First-principles data

## ZrTiPt2Si2 in P-4m2
LAK results
formation energy: -1.04 eV/atom

## In4Se3S in R3m
optB86b-vdW results
calculated direct band gap: 0.432 eV

## tetragonal CaZn3O4 in P-4m2, tetragonal
MACE-MPA-0+D3(BJ) (machine-learned potential) results
formation energy: -1.89 eV/atom

## tetragonal CsCaP in P4/nmm, tetragonal
optB88-vdW results
incompressibility: 26 GPa